First-principles data

At the optB88-vdW//rev-vdW-DF2 level, the reaction CH2CNC* → CH2C* + CN* on Ru(0001) (remark: the same calculation in rev-vdW-DF2 missed its lab check) shows an activation energy from the adsorbed reactant of 0.44 eV. According to optB88-vdW//rev-vdW-DF2, the dissociation of adsorbed EtCpH into adsorbed EtCp and H on Rh(211) (EtCpH: 1-ethylcyclopentadiene) (remark: the same calculation in rev-vdW-DF2 missed its lab check) has an activation energy from the adsorbed reactant of 0.65 eV and a saddle-point energy with respect to the gaseous reactant of -2.28 eV. At the optB88-vdW//rev-vdW-DF2 level, the dissociation of an adsorbed C6 chain into CCCC* and C2* on the Si-terminated TaSi$_{2}$(10$\bar{1}$2) surface (chain-C6: a chain of bare carbon atoms) (remark: the same calculation in rev-vdW-DF2 missed its lab check) shows an activation energy from the adsorbed reactant of 1.38 eV. At the rev-vdW-DF2 level, the bond-breaking step that turns adsorbed PF$_{3}$ into adsorbed PF$_{2}$ plus fluorine adatom on Ni/Si-terminated NiSi(111) (remark: this method missed its lab check) shows an activation energy from the adsorbed reactant of 0.68 eV and a saddle-point energy with respect to the gaseous reactant of -0.16 eV. According to RPBE//rev-vdW-DF2, the reaction CH3N(C)CH2CH2N* → CH3NCH2CH2N* + C* on Al/Ni-terminated NiAl(110) has an activation energy from the adsorbed reactant of 1.30 eV. At the r2SCAN+rVV10//rev-vdW-DF2 level, the reaction OH* → H* + O* on Mo(110) precovered with 8.0 O per nm² (1.12 nm² cell) (remark: the same calculation in rev-vdW-DF2 missed its lab check on clean surfaces' barriers; the layer rearranges into a higher form than its reference, and a lower one may exist) shows an activation energy from the adsorbed reactant of 1.22 eV, an activation barrier for the back reaction starting from separately adsorbed products of 1.88 eV and a transition-state destabilization relative to the clean surface, both energies referenced to the gas (positive = less stable) of 0.76 eV. At the optB88-vdW//rev-vdW-DF2 level, the reaction Al(N(CH3)2)3* → Al(N(CH3)2)2* + N(CH3)2* on Al-terminated Al3Ti(110) (remark: the same calculation in rev-vdW-DF2 missed its lab check; the saddle has no imaginary mode on a rigid slab; the barrier may be too low, as DFT didn't follow the whole path) shows an activation energy from the adsorbed reactant of 0.69 eV and a saddle-point energy with respect to the gaseous reactant of -2.02 eV. At the r2SCAN+rVV10//rev-vdW-DF2 level, the dissociation of SiH$_{3}$Cl* into SiH$_{2}$Cl* and H* on Si-terminated hexagonal MoSi$_{2}$(10$\bar{1}$1) (remark: the same calculation in rev-vdW-DF2 missed its lab check; the saddle is mainly another motion than the bond's breaking; further bonds break past the saddle) shows an activation energy from the adsorbed reactant of 0.25 eV and a saddle-point energy with respect to the gaseous reactant of -0.09 eV. At the RPBE//rev-vdW-DF2 level, TiCl$_{2}$(a) → TiCl(a) + Cl(a) on the Si-terminated (111) face of TiSi$_{2}$, Strukturbericht C54 shows an activation energy from the adsorbed reactant of 0.38 eV. At the optB88-vdW//rev-vdW-DF2 level, CHCCHC* → CCHCC* + H* on Ir(211) (remark: the same calculation in rev-vdW-DF2 missed its lab check) shows an activation energy from the adsorbed reactant of 1.13 eV. At the r2SCAN+rVV10//rev-vdW-DF2 level, the CH$_{2}$CCCCH$_{2}$* ⟶ CH$_{2}$CC* + CH$_{2}$C* dissociation on the mixed Ru/Si-terminated (110) facet of RuSi (CsCl type) (remark: the same calculation in rev-vdW-DF2 missed its lab check) shows an activation energy from the adsorbed reactant of 0.91 eV and a saddle-point energy with respect to the gaseous reactant of -1.87 eV. According to RPBE//rev-vdW-DF2, Mo(OH)N* → MoN* + OH* on the Mo/N-terminated β-Mo$_{2}$N(001) surface has an activation energy from the adsorbed reactant of 1.45 eV. According to RPBE//rev-vdW-DF2, the reaction CHCHCCHCHC* → CCHCHC* + C2H2* on Co(0001) has an activation energy from the adsorbed reactant of 0.87 eV. According to RPBE//rev-vdW-DF2, *SiCl$_{3}$OH → *SiCl$_{3}$ + *OH on the Si-terminated (110) facet of Mo$_{3}$Si (remark: the barrier may be too low, as DFT didn't follow the whole path; DFT didn't follow the whole path; the reactant is unbound in this method, so this means little) has an activation energy from the adsorbed reactant of 0.60 eV. According to optB88-vdW//rev-vdW-DF2, TiI4(ads) → TiI3(ads) + I(ads) on TiN(100) with mixed N/Ti termination (remark: the same calculation in rev-vdW-DF2 missed its lab check; an adsorbed state has a lower form, perhaps behind a barrier; DFT didn't follow the whole path) has an activation energy from the adsorbed reactant of 0.04 eV. According to rev-vdW-DF2, the reaction CH2CHCH2* → CH2CHCH* + H* on Si-terminated MnP-type RhSi(011) (axes b < a < c) (remark: this method missed its lab check) has an activation energy from the adsorbed reactant of 0.94 eV.